Computed values

crystal, space group, system, theory, remark, defect formation enthalpy ΔHf [eV]
SrB2MnO6, "R-3, no. 148", "neutral vacancy on the boron sublattice, supercell size: 40 atoms, reference: pure elements", PBEsol, -, 8.21
HfRh6SiP3, P-6, "neutral Rh vacancy (11-fold site), 33-atom cell, from the pure elements", PBEsol, -, 1.65
TiGe3O8, "P2/m, no. 10", "neutral vacancy on the titanium sublattice, supercell size: 48 atoms, reference: pure elements", PBEsol, doubtful, 15.04
Sc8P3S4, "C2/m, no. 12", "neutral vacancy on the phosphorus sublattice (site 2 of 2), supercell size: 30 atoms, reference: pure elements", PBEsol, -, 3.34